optB86b-vdW predicts that AuY4La (space group P4/mmm, No. 123) has a volume of 29 Å³ per atom.
PBEsol+DMFT gives NbTiC2 (space group R-3m, No. 166) a largest lasting moment of a d shell in the paramagnet of 0.058 μB, a largest instantaneous moment of a d shell of 1.646 μB and a mass enhancement of the quasiparticles of 1.058.
MACE-MPA-0 (machine-learned potential) predicts that CdAg2GeSe2Te2 (space group Fmm2, No. 42) (remark: without LO-TO splitting) has a top optical phonon of 205 cm⁻¹.
BEEF-vdW predicts that GaBNSb (space group Pmc21, No. 26) has an energy of formation of 0.0 eV per atom.